DFT results

Task: estimate the r2SCAN meta-GGA result for F on O's site next to F on O's site in wurtzite BeO (P63mc) (charge 0, atom: F with 3 Be at 1.53 to 1.85 Å, part of the defect) (remark: leaves out electrons in basins with no nucleus).
Answer: Bader charge of F (ground state) -0.99 e

Task: estimate the r2SCAN on r2SCAN+rVV10 geometries result for an F atom (in F5Mo; bonded to Mo; F-Mo 1.82 Å; one of 3 alike) of reacted MoF6 (split into F5Mo (on O and Sn) and F (on Sn)) on pristine (110) facet of rutile-type SnO₂ (θ = 0.78 nm⁻²) (remark: other products may be lower; less sure, as electrons probably drifted into a level that the hole pulls down).
Answer: Bader charge of F (with the core hole, counting its charge) 0.05 e and adsorbate's gain of Bader electrons with the core hole (which overstates the charge transfer) 0.33

Task: estimate the r2SCAN on r2SCAN+rVV10 geometries result for an F atom (bonded to Xe, and to Ti of the surface) of intact adsorbed XeF2 on clean anatase TiO₂(101) surface (θ = 0.86 nm⁻²) (remark: at best metastable, as a reacted form is lower).
Answer: Bader charge of F (ground state) -0.65 e